GFN1-xTB (tight binding) gives Sn in Ia-3 an energy relative to the diamond structure of 61.93 meV/atom.
rVV10 predicts that C in R-3m, #166 has an energy relative to the diamond structure of -145.2 meV/atom.
PET-OMat-S (machine-learned potential) gives β-tin Ge in I41/amd an energy relative to the diamond structure of 249.4 meV/atom.